Calculated properties

Calculations on the reaction Ru(cymene)(chd)* → Ru(cymene)* + chd* on Ru(0001) precovered with 3.8 NH per nm² (1.59 nm² cell, chd: 1,3-cyclohexadiene, cymene: p-cymene) with harmonic transition-state theory on RPBE//rev-vdW-DF2 (remark: the path may rise further; any barrier to entering the layer is left out; only an estimate, as no saddle converged; may be too fast, as any rise to the separated fragments isn't counted) yield a log10(reaction probability per collision from the gas) at 300 °C, site blocking by the layer ignored of -28.4.